## Sr2CaMgCu4P4 (C2/m)
BEEF-vdW results
remark: doubtful: it includes the strain energy of another functional's geometry
ΔEf: -0.7 eV atom⁻¹

## Mg6TiO8 (Fm-3m), +2% uniaxial strain along [001], other dimensions held
rigid-ion Morse (force field) results
remark: without LO-TO splitting
highest optical phonon frequency at Γ: 770 cm-1